crystal  symmetry  system  method  net spin moment of the cell [μB]  largest spin moment on one atom [μB]
monoclinic rubidium hexatitanate (Rb2Ti6O13)  C2/m, monoclinic  neutral oxygen vacancy defect (site 3 of 7), cell size N_atoms = 42  DFT (PBEsol)  2  0.194
ilmenite-type zinc metagermanate  R-3, rhombohedral  cobalt atom occupying a zinc lattice site, x_Co = 12.5%  DFT (r2SCAN)  3  2.615